DFT results

HfTaV₂Re₂ [Imm2, no. 44] / DFT (r2SCAN) / rigidity modulus: 101 GPa / Young's modulus: 266 GPa
NaMnFeO4 [Pmmn] / DFT (r2SCAN) / bulk modulus K: 88 GPa
CuPt-type InGaAs₂ / hybrid DFT (HSE06) / computed bandgap: 0.4 eV; vs measured: Ga0.5In0.5As (alloy, F-43m): band gap = 0.75 eV
CuIrO₄ [Cmmm, no. 65] / DFT (r2SCAN) / rigidity modulus: 82 GPa / Young's modulus: 217 GPa
GaSi₃C₃N [Pmm2, no. 25] / G0W0 with spin-orbit coupling / computed bandgap: 2.6 eV
AgCd₂InS₄ [P2/m, no. 10] / HSE06+D3 / V/N: 23 Å³ per atom
Mg₉Zn₃GeSe₁₃ [R3, no. 146], neutral Zn vacancy (V(Zn)), Zn-rich / DFT (r2SCAN) / E_f: 2.0 eV
MgTa₅N₆(101̄1) [P6₃/mmc, no. 194] / DFT (r2SCAN) / γ_surf: 2.7 J m-2
La₁₆AgBiIn₁₄O₄₈ [P1̄, no. 2] / r²SCANh / computed bandgap: 1.6 eV
Sr₁₆AcBi₇Sc₇PaO₄₈ [P1̄, no. 2] / hybrid DFT (HSE06) / D_calc: 6.47 g/cc
ScCuSb(0001) [P3m1, no. 156] / DFT (r2SCAN) / γ_surf: 1.0 J m-2
LaMgPd₂Al [P4/nmm, no. 129] / DFT (r2SCAN) / ΔHf: -0.8 eV atom⁻¹
LaCu2AlSe4 [P3121] / r²SCAN, with faces that a learned potential relaxed and DFT didn't / E_form of a 5 nm particle from MLFF-relaxed slabs not re-relaxed in DFT: -0.989 eV atom⁻¹
La₁₆In₁₄SnRuO₄₈ [P1̄, no. 2] / HSEsol / net magnetization: 0.0 Bohr magnetons per atom
CuSc₅O₈ [C2, no. 5] / hybrid DFT (HSE06) / V/N: 12 Å³ per atom
Ga₃AsS₃ [Cm, no. 8] / r²SCAN+rVV10 / bulk modulus K: 50 GPa
HfNiB2 [Cmcm] / DFT (r2SCAN) / V/N: 10 Å³ per atom
CoAl₃O₆(010) [Cm, no. 8], no spin / DFT (r2SCAN) / γ_surf: 2.5 J m-2
Mg₁₅Hf₁₆RuN₃₂ [P4̄m2, no. 115] / r²SCANh / computed bandgap: 1.9 eV
Be₁₁Al₂Si₁₁P₂₄(100) [P1, no. 1] / DFT (r2SCAN) (remark: may be polar) / γ_surf: 1.4 J m-2
alpha-bismuth tetratitanate / DD-r²SCANH with spin-orbit coupling / computed bandgap: 3.9 eV; vs measured: optical gap = 3.24 eV (monoclinic, powder, UV-Vis diffuse reflectance)
Ba₄La(BO₃)₃Te [C222₁, no. 20] / r²SCAN+rVV10 / D_calc: 5.35 g/cc / ΔE vs. competing phases: 71 meV per atom / E_coh: 6.33 eV atom⁻¹
Sr5(PO4)3Cl [P63/m] / hybrid DFT (HSE06) / computed minimum direct energy gap: 7.03 eV
MgSi₅P₂ [P4̄m2, no. 115], neutral Mg vacancy (V(Mg)) / DFT (r2SCAN) / net magnetic moment of the vacancy supercell relative to the pristine supercell: 0.00 μB